Computed values

Within r2SCAN+rVV10, a substrate-free HfO2 film with a thickness of 4 cation layers, cut parallel to the (001) plane of the polar Pca21 crystal (polar axis ∥ c, double-sided H2O adsorption at 2 per 26 Å² per face) (remark: not checked against measurements; it may have no barrier to the lower form; only metastable) is found to have an effective coordination number in cation layer 1, counted from the positively polarized surface of 6.7, an effective coordination number in cation layer 2, counted from the positively polarized surface of 6.4, an effective coordination number in cation layer 3, counted from the positively polarized surface of 6.5 and an effective coordination number in cation layer 4, counted from the positively polarized surface of 6.7. Within r2SCAN+rVV10, a freestanding (110)-oriented tetragonal Hf0.5Zr0.5O2 (P42/nmc) thin film with a thickness of 6 cation layers (indexed with a = 3.6 Å, b = 3.6 Å, c = 5.2 Å, alternating Hf/Zr layers, coverage of 2 HF per 26 Å² surface cell on each side) (remark: not checked against measurements; it may have no barrier to the lower form; only metastable) is found to have a layer-resolved ECoN averaged over both slab faces, cation layer 1 from the surface of 7.6, a layer-resolved ECoN averaged over both slab faces, cation layer 2 from the surface of 6.3 and a layer-resolved ECoN averaged over both slab faces, cation layer 3 from the surface of 6.8. a freestanding (112)-oriented tetragonal ZrO2 (P42/nmc) thin film with a thickness of 8 cation layers (indices referred to a 3.6 × 3.6 × 5.2 Å cell, 3 O adsorbed as peroxide per 37 Å² surface cell on each side) was studied in r2SCAN+rVV10 (remark: not checked against measurements), where its layer-resolved ECoN averaged over both slab faces, cation layer 1 from the surface equals 7.1, its layer-resolved ECoN averaged over both slab faces, cation layer 2 from the surface equals 6.4, its layer-resolved ECoN averaged over both slab faces, cation layer 3 from the surface equals 7.3 and its layer-resolved ECoN averaged over both slab faces, cation layer 4 from the surface equals 6.4. Within r2SCAN+rVV10, a freestanding Al2O3 thin film with (010) surfaces and 12 cation layers derived from the bulk θ structure (C2/m) (pristine surface, indexed using lattice parameters 11.8, 2.9 and 5.6 Å) (remark: not checked against measurements) is found to have an effective coordination number in cation layer 1, counted from the surface with the higher vacuum level of 3.6, an effective coordination number in cation layer 2, counted from the surface with the higher vacuum level of 4.2, an effective coordination number in cation layer 3, counted from the surface with the higher vacuum level of 4.8, an effective coordination number in cation layer 4, counted from the surface with the higher vacuum level of 4.9, an effective coordination number in cation layer 5, counted from the surface with the higher vacuum level of 4.9 and an effective coordination number in cation layer 6, counted from the surface with the higher vacuum level of 4.9.